Simulation summary

TaGe2(10-10) on a Pd(110) substrate, fit 2 | r2SCAN+rVV10 | separation work: 4.71 J m⁻² | smallest cross-interface atomic separation: 2.56 angstrom | contact potential difference (CPD): -0.859 eV
cubic HfO2(110) covered by Mg3P2(110) | r2SCAN+rVV10 with HSE06 band edges | VBO (Mg3P2 − HfO2): 2.56 eV | CBO (Mg3P2 − HfO2): -0.641 eV
TaS2(0001) on a Cu2CdSnS4(001) substrate | r2SCAN+rVV10 (remark: this method failed a lab check: work of separation) | separation work: 0.446 J m⁻²
Pb2ZrTiO6(110) [perovskite (100)] on an ilmenite-type CaSnO3(01-12) substrate | r2SCAN+rVV10 | separation work: 2.55 J m⁻² | smallest cross-interface atomic separation: 1.93 angstrom | interfacial dipole energy: 0.351 eV
Fm-3m PrH2(110) on Pnnm CaBr2(010), fit 2 | r2SCAN+rVV10 | smallest cross-interface atomic separation: 2.27 angstrom | interfacial dipole energy: -1.33 eV
AgInSe2(110) on a trigonal SiO2(01-11) substrate, fit 2 | r2SCAN+rVV10 | separation work: 0.314 J m⁻² | smallest cross-interface atomic separation: 2.01 angstrom | interfacial dipole energy: -0.0956 eV
ZnS0.25Se0.4375Te0.3125/Ge on Ge(110) | HSE06 + spin-orbit coupling | VBO (ZnS0.25Se0.4375Te0.3125 − Ge): -1.07 eV | computed bandgap of ZnS0.25Se0.4375Te0.3125: 1.91 eV | computed bandgap of Ge: 0.716 eV
ScSe2 (C2/m) | r²SCAN | computed bandgap: 0.41 eV
Gd2BiO2(001) on a ZnGa2O4(100) substrate | r2SCAN+rVV10 | smallest cross-interface atomic separation: 2.25 angstrom
Ti3Be on amorphous HfO2 | r²SCAN (remark: a learned potential made the glass; this method failed a lab check: effective work function on HfO₂) | gate electrode EWF: 3.58 eV
Ge(100) covered by K2PtS2(011), fit 2 | r2SCAN+rVV10 with HSE06 band edges | VBO (K2PtS2 − Ge): -1.68 eV | CBO (K2PtS2 − Ge): 0.0494 eV
AgCdAlTe3 (Cm), (100) surface | r²SCAN (remark: may be polar) | surface energy per unit area: 0.33 J m⁻²
bilayer Ni2SbSe2 | r2SCAN+rVV10 (remark: this method failed a lab check: work of separation) | interfacial work of separation: 0.500 J m⁻²
La10Si8O3(10-10) on a tetragonal BaTiO3(210) substrate | r2SCAN+rVV10 (remark: this method failed a lab check: work of separation) | separation work: 1.61 J m⁻²
monolayer antimonene on As(01-12) | r2SCAN+rVV10 with HSE06 band edges (remark: this method failed a lab check: a barrier's change between two contacts, against spectra) | Φ_Bn: 0.792 eV | Φ_Bp: 0.677 eV
KMgH3(100) on a NaCl(100) substrate | r2SCAN+rVV10 | smallest cross-interface atomic separation: 2.46 angstrom